Computed values

We ran scalar-relativistic PBE0 on a single gas-phase pair of neutral O and Pt atoms (lowest electronic state found, relative to the separate atoms) (remark: not checked against measurements; lacks spin-orbit coupling, which matters here) and found that its interaction energy (0.8 Å apart) is 158.6 eV, its interaction energy (0.9 Å apart) is 91.35 eV, its interaction energy (1 Å apart) is 52.05 eV, its interaction energy (1.1 Å apart) is 28.23 eV, its interaction energy (1.2 Å apart) is 13.68 eV and its interaction energy (1.3 Å apart) is 4.994 eV.
When an O atom (of a hydroxyl; neighbours Zn at 2.02 Å (which has 4 O), Zn at 2.05 Å (4 O), In at 2.30 Å (6 O); H at 0.993 Å; 0.99 Å from the defect) at interstitial H (charge +1; as a hydroxyl; nearest metals Zn at 2.3 Å, Zn at 2.4 Å, In at 2.7 Å, In at 2.8 Å and Ga at 2.9 Å) in a-In–Ga–Zn–O with cation ratio In:Ga:Zn = 4:2:3 (1 eV broadening, energy scale calibrated to ZnO's measured peak) is calculated with r2SCAN with a full core hole (remark: such values missed their lab check; a learned potential made the glass; the structure isn't a minimum in HSE06; includes a lasting rearrangement of the glass), the onset of the O K-edge absorption (where the cross-section reaches 0.25 Mb) is 533.61 eV, the centroid of the O K-edge absorption (over 528 to 548 eV) is 539.37 eV and the peak energy of the O K-edge absorption (the only peak) is 539.0 eV.
We ran r2SCAN ΔSCF on HSE06 geometries on a Si atom (bonded to 1 O at 1.66 Å and 3 Si at 2.34 to 2.46 Å; 2.9 Å from the defect's centre; 2.0 Å into the Si from the interface) at interstitial H (charge 0; spin moment 1 μB; 0.1 Å into the Si from the interface) in a stack of SiO2-covered Si(001) (model #2) (remark: atoms' shifts narrowly missed their lab check; one small model of the interface; the mean of any spin-split line; the frozen core made Si's shifts 12% too large in test molecules) and found that its core-level Si 2p binding-energy shift (relative to the same atom without the defect) is -0.03 eV.
When HBr adsorbed on the (131) surface of C54-phase TiSi2 with mixed Si/Ti termination (lattice parameters a < b < c) is calculated with rev-vdW-DF2 (remark: some starts fell apart, so it may be short-lived), the shortest bond from adsorbate Br to surface Ti is 2.89 Å and the Br-H bond length within the adsorbate is 1.46 Å.
We ran HSE06 hybrid DFT on substitutional Ag on the Ge site (Ag(Ge)) in tetragonal germania (in its lowest form at each charge) (remark: not checked against measurements) and found that its transition level above valence band (0/-1) is 1.48 eV, its pressure coefficient of the transition level's height above the valence band (0/-1) is 11 meV/GPa and its pressure coefficient of the transition level's depth below the conduction band (0/-1) is 42 meV/GPa.
When 4-atom Ru cluster on the Mo(110) surface (unreacted with the surface) is calculated with r2SCAN+rVV10 (remark: this method missed its lab check), the energy of the heaped or upright form less the flat-lying form is 2.68 eV.
We ran r2SCAN meta-GGA on a Zn atom (bonded to 4 O; 3.50 Å from the defect) at interstitial H (charge -1; as a hydroxyl; nearest metals Ga at 2.5 Å, Zn at 2.7 Å, In at 2.7 Å, Zn at 3.1 Å and In at 3.2 Å) in amorphous In-Ga-Zn oxide (In:Ga:Zn = 4:1:1) (remark: not checked against measurements; a learned potential made the glass; it may ionize in a larger cell; metals trap two of the electrons, and in HSE06 such forms are almost never as stable as charge +1; without the cell's charged background, about 0.2 eV higher per unit of positive charge; with the core hole its sign may differ) and found that its initial-state Zn 1s binding-energy shift (relative to its element's mean in the defect-free film) is 0.35 eV and its initial-state Zn 1s binding-energy shift (relative to the same atom without the defect) is -0.07 eV.
When an O atom (bonded to 3 In; 2.46 Å from the defect) at interstitial H (charge +1; as a hydroxyl; nearest metals In at 2.6 Å, In at 2.6 Å, In at 2.7 Å, In at 3.1 Å and In at 3.3 Å) in amorphous In2O3 is calculated with LAK on r2SCAN geometries (remark: such values missed their lab check; a learned potential made the glass), the quadrupole coupling C_Q of ¹⁷O is 4.27 MHz.
We ran HSE06 hybrid DFT on an O vacancy with added NH near the interface of amorphous HfO2 on amorphous In3GaZn2O8 (0.5 Å into the amorphous In3GaZn2O8 from interface 1) (remark: one site in one model; the passivant doesn't stay bonded at the defect; this method missed its lab check) and found that its isotropic N-14 hyperfine coupling of the atom with the most spin (charge state +4) is 21.5 MHz.
We ran HSE06 + one-dimensional multiphonon theory on a vacancy of C in 4H-SiC in P63mc (on the quasi-cubic site of C, net spin 1 μB at charge -1 and 0 μB at charge -2) (remark: one charge is never the lowest (negative U); this level is far from its measurements; depends on where the coupling is taken; such values missed their lab check badly, and real capture can be far faster) and found that its direct multiphonon capture cross-section at 300 K (electron capture at charge -1) is 3.7e-19 cm², its direct multiphonon capture cross-section at 150 K (electron capture at charge -1) is 7.2e-20 cm², its direct multiphonon capture cross-section at 450 K (electron capture at charge -1) is 7.3e-19 cm², its direct multiphonon capture coefficient at 300 K (electron capture at charge -1) is 7.3e-12 cm³/s and its activation energy of the capture cross-section near 300 K (electron capture at charge -1) is 0.05 eV.
We ran ωB97M-V//ωB97X-D3(BJ) on the gas-phase dissociative ionization e⁻ + Hf(SiMe3)(OMe)3 → Hf(SiMe3)(OMe)2⁺ + OCH3 + 2 e⁻ (remark: not checked against measurements) and found that its thermochemical threshold energy at 0 K is 11.10 eV.
We ran DFT (PBEsol) on tetragonal (P42/nmc) HfO2 with Gd on 6.25% of the cation sites and compensating vacancies on 1.56% of the O sites (clamped to the polar phase's (111) plane at +1% biaxial strain, in its own lowest orientation, one quasi-random Hf30Gd2O63 cell) (remark: not checked against measurements; the tetragonal cell is distorted, and is tetragonal only on average) and found that its shortest edge of the pseudocubic cell is 5.076 Å, its middle edge of the pseudocubic cell is 5.093 Å and its longest edge of the pseudocubic cell is 5.179 Å.
We ran r2SCAN+rVV10 on the reaction F(g) → F(surface) on AlN(10-10) slab, initially bare, with F surface coverage of 4.3 atoms per square nanometre (0.93 nm² cell) (remark: not checked against measurements; a rebuilt layer, which a real surface needn't reach) and found that its mean reaction energy (from zero up to this coverage) is -5.13 eV.
We ran r2SCAN+rVV10 on one H2 molecule in low-density a-SiO2 (at one cell's lowest site, centred 3.11 Å from the nearest atom of the undisturbed glass, closest contact H to O 2.87 Å) (remark: not checked against measurements; the glass is a bond-switching model) and found that its solution energy (from the free gas, negative if bound) is -0.12 eV and its zero-point correction to the solution energy is 0.05 eV.
When the etch step (*N)2(*NH)Si(OH) + HF(g) → (*N)(*NH)SiF(OH) + *NH (HF breaking the Si-N back bond (to *N)) on β-Si3N4(0001) with 6.0 OH and 6.0 NH per nm² (1.50 nm² cell) is calculated with RPBE//r2SCAN+rVV10 (remark: r2SCAN+rVV10 missed its lab check on barriers; the surface is metastable, as it has a lower form), the activation barrier (from the adsorbed state) is 1.35 eV, the transition-state energy (relative to the separated reactants) is 1.12 eV and the reverse barrier is 0.43 eV.
When an N atom (in C6H18N3Ti; bonded to 2 C and Ti; one of 3 alike) of the adsorbed product of the step Si-H* + Ti(NMe2)4 → Si-Ti(NMe2)3* + HNMe2 on hydrogen-passivated Si(100)-2×1 surface with a single H on every dimer atom (coverage 0.85 per nm²) is calculated with HSE06 ΔSCF on r2SCAN+rVV10 geometries (remark: not checked against measurements; the product may have lower forms), the core-level N 1s binding-energy shift (relative to N bonded to 2 C and Ti in gaseous Ti(NMe2)4) is 0.07 eV.